DFT results

Task: estimate the PBEsol ΔSCF on r2SCAN+rVV10 geometries result for a C atom (bonded to 3 H and C) of intact adsorbed HNEtMe on bare TiN(100) surface (adsorbate coverage of 0.86 per nm²) (remark: its lab check passed, but had no case like this; the hole is probably overscreened in this small cell).
Answer: C 1s BE (vs. E_F, one-point calibration to experiment) 286.24 eV

Task: estimate the PW6B95-D3(BJ)//ωB97X-D3(BJ) result for the reactant-side complex (gas-phase oxidative addition, RuH2(PF3)3 + SiH2Cl2 → RuH3(SiHCl2)(PF3)3) (S = 0) (remark: not checked against measurements).
Answer: ΔH(298 K) relative to separated reactants -70.6 kJ mol⁻¹

Q: What does HSE06 give for a defect pair of Hf-site Nb and O-site C in baddeleyite-type HfO2 (charge +2, spin 1/2, on the O site with 3 Hf at a mean 2.08 Å, about C1 symmetry, nucleus: Hf with 7 O at 2.04 to 2.29 Å, 3.06 Å from the atom with the most spin) (remark: hardly checked against measurements for such a metal; the isotropic part lacks core polarization)?
A: The smallest-magnitude principal value of the ¹⁷⁷Hf hyperfine tensor is 14.6 MHz, the principal component of A(¹⁷⁷Hf) with the second-largest magnitude is 15.0 MHz and the ¹⁷⁷Hf principal hyperfine coupling constant (largest in magnitude) is 18.1 MHz.

Q: What does PBEsol on r2SCAN+rVV10 geometries give for a wurtzite-phase Al0.67Sc0.33N(0001) layer between two molybdenum (110) contacts held at the same potential (8 cation planes thick, ordered alloy with zigzag chains of the rarer cation, bcc Mo strained to fit the film, abrupt single-domain model, with Al in place of all the outermost cations at its top interface) (remark: not checked against measurements; such voltages were far off in lab checks, mostly with the wrong sign)?
A: The built-in voltage V_bi (top minus bottom electron barrier, D = 0) is -0.03 V.

Task: estimate the transition-state theory on r2SCAN+rVV10 result for the reaction O-H* + AlCl3 → O-AlCl2* + HCl (first ligand exchange) on amorphous Ta2O5 with 4.7 OH per nm² (1.27 nm² cell) (remark: this method missed its lab check on barriers; a higher saddle may lie on the way; one patch of a glass that a learned potential made; other bonds change too).
Answer: common logarithm of the rate constant in s⁻¹ for the adsorbed reactant to cross the barrier at 100 °C -2.5, common logarithm of the rate constant in s⁻¹ for the adsorbed reactant to cross the barrier at 200 °C 0.8, common logarithm of the rate constant in s⁻¹ for the adsorbed reactant to cross the barrier at 300 °C 2.9 and common logarithm of the rate constant in s⁻¹ for the adsorbed reactant to cross the barrier at 400 °C 4.5

Q: What does harmonic transition-state theory on r2SCAN+rVV10//rev-vdW-DF2 give for the reaction Rh(C2H4)2(acac)* → Rh(C2H4)(acac)* + C2H4* on Rh(111) precovered with 11.4 Al per nm² (1.57 nm² cell, acac: acetylacetonate) (remark: the same calculation in rev-vdW-DF2 missed its lab check on clean surfaces' barriers; the surface itself rearranges; it may split as it lands; the layer has a lower arrangement that the search missed; the barrier may be far too high, as the path may not begin at the reactant's lowest pose; the energy of spin polarization is rev-vdW-DF2's; the search may have missed a lower arrangement of the layer; the slab's lower magnetic state isn't used; may be too fast, as any rise to the separated fragments isn't counted)?
A: The log10(k_1/s⁻¹), forward step, T = 200 °C is 1.2, the log10(k_1/s⁻¹), forward step, T = 300 °C is 3.5 and the log10(k_1/s⁻¹), forward step, T = 400 °C is 5.1.

Task: estimate the rev-vdW-DF2 with HSE06 band edges result for Ga-site Ba in luzonite Ga0.75Al0.25As (chemically ordered alloy, elemental reservoirs (Δμ_i = 0 for all species)) (remark: not converged with the cell's size; not checked against measurements).
Answer: defect formation enthalpy with the Fermi energy at midgap 1.42 eV and ground-state defect charge for E_F − E_V = E_g/2 -1 e

Q: What does TASK give for interstitial O near the interface of amorphous SiO2 on amorphous InGaZnO4 (model 2) (4.0 Å into the amorphous InGaZnO4 from interface 2, bonded to 2 In + 1 Zn at charge +2, bonded to 2 In + 1 Zn at charge -2) (remark: one site in one model; one charge is only metastable; the glass itself may hold the carrier; the defect moves or rebonds away from this site; the same calculation in HSE06 missed its lab check)?
A: The ε(+2/+1) − E_VBM, a-InGaZnO4 is -0.55 eV.

Task: estimate the PBEsol on r2SCAN geometries result for Al-site Fe in cubic PtAl2 in Fm-3m, No. 225 (chemical-potential range limited by precipitation of the pure elements or by vacancies forming spontaneously, without other compounds as competing phases) (remark: not checked against measurements).
Answer: solution energy of Fe under Pt-rich conditions, relative to bulk Fe 0.59 eV and solution energy of Fe under Al-rich conditions, relative to bulk Fe 1.89 eV

Q: What does r2SCAN+rVV10//rev-vdW-DF2 give for the reaction Al(N(CH3)2)2I* → Al(N(CH3)2)I* + N(CH3)2* on Al-terminated D023-ZrAl3(110) (remark: the same calculation in rev-vdW-DF2 missed its lab check)?
A: The forward barrier E_a,fwd, referenced to the adsorbed reactant is 0.71 eV and the transition-state energy relative to the gas-phase reactant is -2.55 eV.

Q: What does HSE06 ΔSCF on r2SCAN+rVV10 geometries give for a surface Al atom (bonded to 3 O, and to S of the adsorbate; 0.2 Å below the adsorbate-free surface's top heavy atom) beside intact adsorbed EtSH on bare amorphous Al2O3 (coverage 0.90 per nm²) (remark: its lab check passed, but had no case like this; one small patch, and a learned potential made the glass; its calibration, in a metal, may not carry over; at best metastable, as a reacted form is lower)?
A: The Al 2p3/2 BE (vs. E_vac of the adsorbate-free surface, one-point calibration to experiment) is 79.29 eV.

Task: estimate the ωB97M-V/SMD//B3LYP-D4 result for the third intermediate in the aqueous oxidation of the Si-H bond of SiH(NH2)2-H (a cluster model of hydrogen-rich nitride or polysilazane) by HO2⁻ (3 further explicit waters, etchant at 1 mol/L, multistep oxidation; at this point: adduct).
Answer: Wiberg index of the scissile Si–H bond to the leaving group 0.76, IAO partial charge of the central Si 1.27 e and partial charge on the leaving hydrogen from intrinsic atomic orbital analysis -0.31 e

Task: estimate the r2SCAN result for a Ga atom (bonded to 6 O; 2.54 Å from the defect) at interstitial H (charge +1; as a hydroxyl; nearest metals Ga at 2.5 Å, Ga at 2.5 Å, Ga at 2.6 Å, Ga at 2.8 Å and Ga at 2.8 Å) in amorphous Ga2O3 (remark: such values missed their lab check; a learned potential made the glass).
Answer: ⁷¹Ga C_Q -10.2 MHz and EFG tensor asymmetry 0.18

Task: estimate the r2SCAN result for near-interfacial O_i defect in an a-HfO2/a-Al2O3 stack (1.7 Å inward from interface 1 in amorphous Al2O3, bonded to 2 Al + 1 Hf at q = +2 and to 3 Al at q = -2, Fermi level at a-HfO2 VBM, chemical potentials from O2 molecules) (remark: one site in one model; not checked against measurements).
Answer: defect formation energy in charge state 0 0.83 eV

Task: estimate the transition-state theory with Eckart tunneling on ωB97M-V//ωB97X-D3(BJ) result for the gas-phase abstraction Rh(EtCp)(chd) + CH3 → Rh(cyclo[C(CH2CH2)CHCHCHCH])(chd) + CH4 (chd: 1,3-cyclohexadiene) (remark: not checked against measurements).
Answer: log10 of the per-collision reaction probability at 100 °C in the high-pressure limit -11.1, log10 of the per-collision reaction probability at 200 °C in the high-pressure limit -9.9, log10 of the per-collision reaction probability at 300 °C in the high-pressure limit -9.0 and log10 of the per-collision reaction probability at 400 °C in the high-pressure limit -8.4

Q: What does rev-vdW-DF2 give for AlI3(ad) → AlI2(ad) + I(ad) on Al/Co-terminated CoAl(110) precovered with CO at 6.6 × 10¹⁴ cm⁻² (0.91 nm² of surface per periodic cell) (remark: this method missed its lab check on clean surfaces' barriers; the saddle has no imaginary mode on a rigid slab; the layer rearranges into a higher form than its reference, and a lower one may exist; it binds differently on the clean surface)?
A: The change in apparent activation energy relative to the clean surface, both measured from the gas phase is 2.51 eV.

Q: What does optB88-vdW//rev-vdW-DF2 give for the elementary step Si3H8* → SiH3SiH2SiH2* + H* on the Co/Si-terminated CoSi(100) surface precovered by 1.3 iPr-amd nm⁻² (1.56 nm² cell, iPr-amd: N,N'-diisopropylacetamidinate) (remark: not checked against measurements; an adsorbate has partly split; an adsorbed state may be short-lived; it may split as it lands)?
A: The ΔE_r (each adsorbed species calculated separately) is 0.09 eV.

Task: estimate the r2SCAN+rVV10 result for the etch step (*Ge)(*GeH)GeF2 + HCl(g) → (*GeH)GeClF2 + *GeH (HCl breaking the Ge-Ge back bond; once the site has reacted with 1 HF) on Ge(110) with a single hydrogen atom chemisorbed on each first-layer germanium atom (computational cell spanning 1.36 nm² in the surface plane) (remark: this method missed its lab check on barriers).
Answer: activation energy from the adsorbed state 1.81 eV, transition-state energy minus the sum of the isolated reactant energies 1.52 eV and backward activation energy E_a,b 2.18 eV

Task: estimate the r2SCAN+rVV10 result for the band of the antisymmetric deformation of CH3 bonded to N (12 modes per cell) at the reacting site after the step N-H* + Hf(NMe2)4 → N-Hf(NMe2)3* + HNMe2 on amorphous Si3N4 with 4.3 NH2 and 4.3 NH per nm² (1.2 nm² cell) (remark: not checked against measurements; one small patch, and a learned potential made the glass; the product may have lower forms).
Answer: infrared band strength per cell for out-of-plane polarisation 17 km/mol

Task: estimate the TASK result for a regular Al atom (as a self-trapping site) near the interface of amorphous Al2O3 on amorphous InGa3Zn2O8 (4-coordinated site (all O) in amorphous Al2O3, 1.9 Å away from interface 2) (remark: one site in one model; shallow levels aren't counted).
Answer: charge state stable throughout the band gap of amorphous InGa3Zn2O8 0.00 e

Q: What does RPBE//rev-vdW-DF2 give for SiH3CH3(ads) → CH3(ads) + SiH3(ads) on the Si-terminated (10-12) surface of NbSi2 at a N(CH3)2 precoverage of 3.9 nm⁻² (1.53 nm² of surface per periodic cell) (remark: the surface itself rearranges; the layer rearranges into a higher form than its reference, and a lower one may exist; the clean surface was searched harder than the layer; it binds differently on the clean surface)?
A: The change in apparent activation energy relative to the clean surface, both measured from the gas phase is 1.95 eV.

Task: estimate the HSE06-D3(BJ)//r2SCAN+rVV10 result for the reaction P(SiH3)3(g) → P(SiH3)2* + SiH3* (dissociative adsorption) at neighbouring atoms of two dimers in one row (bare Si and bare Si) on otherwise H-saturated Si(001)(2×1) (cell cross-section 2.36 nm² parallel to the surface) (remark: not checked against measurements).
Answer: binding energy before reaction (negative if bound) -1.86 eV and E_rxn (product vs. separated reactants) -3.18 eV

Task: estimate the r2SCAN result for interstitial F in ZrB2 in P6/mmm (under 1 bar of F2, if no compound forms) (remark: not checked against measurements).
Answer: log₁₀ solubility of F (F/host atomic ratio) at 100 °C -41.2, log₁₀ solubility of F (F/host atomic ratio) at 400 °C -25.0 and log₁₀ solubility of F (F/host atomic ratio) at 800 °C -17.5

Task: estimate the harmonic transition-state theory on r2SCAN+rVV10//rev-vdW-DF2 result for the reaction cyclo[CH(SiI)CHCHCHCH]* → (Cp)* + SiI* on Si-terminated ZrSi2(021) (axes c < a < b) (remark: the same calculation in rev-vdW-DF2 missed its lab check on barriers).
Answer: log10(k_1/s⁻¹), forward step, T = 200 °C 10.2, log10(k_1/s⁻¹), forward step, T = 300 °C 10.8, log10(k_1/s⁻¹), forward step, T = 400 °C 11.3 and 300 °C reverse rate constant per site at unit coverages, log10(k/s⁻¹) 4.9